Computed values

When a Ga atom (neighbours O at 1.86, 1.87, 1.88 and 1.89 Å; nearest metal Ga at 3.10 Å; 4.35 Å from the defect) at an O vacancy holding one H (charge 0; as H on metal; the missing O was bonded to 2 In and 1 Ga; nearest metals In at 2.0 Å, Zn at 2.2 Å, Zn at 2.6 Å, Zn at 2.7 Å and Ga at 2.9 Å) in InGaZnO4 quenched into the amorphous state at 270 K ps⁻¹ is calculated with DFT (r2SCAN) (remark: not checked against measurements; a learned potential made the glass; it may ionize in a larger cell; this method's Ga and In couplings were 30 to 70% too small in two measured radicals; the isotropic part lacks core polarization), the isotropic ⁶⁹Ga hyperfine coupling is 49.0 MHz, the principal ⁶⁹Ga hyperfine value (smallest in size) is 47.8 MHz, the principal ⁶⁹Ga hyperfine value (middle in size) is 48.1 MHz and the principal ⁶⁹Ga hyperfine value (largest in size) is 51.2 MHz.